| Compound | Symmetry | Case | Functional | Remark | Result |
|---|---|---|---|---|---|
| W<sub>2</sub>SnS<sub>5</sub>Se | - | nanosheet | HSE06@PBE | doubtful | electron affinity χ 5.02 eV |
| orthorhombic cobalt nickel silicide (CoNi<sub>3</sub>Si<sub>8</sub>) | Pmmm | sheared by +2.25% between the [001] and [100] axes | LDA | - | calculated E<sub>gap</sub> 0.00 eV |
| hexagonal ThRh<sub>2</sub> intermetallic | P6<sub>3</sub>/mmc | pressurized to 6 GPa | optB88-vdW | - | D(E) averaged from about 0.2 eV below to about 0.2 eV above E<sub>F</sub> 0.275 states/eV per atom |
| hexagonal PbSi<sub>4</sub>C<sub>7</sub> | P-6 | pressurized to 2 GPa | PBE+D3(BJ) | - | unit-cell edge length a 5.322 Å; unit cell dimension c 6.286 Å; theoretical density 4.348 g/cc; nearest-neighbor distance averaged over all atoms 1.692 Å; shortest Pb nearest-neighbour distance 2.177 Å; first-shell Pb bond distance (max.) 2.177 Å |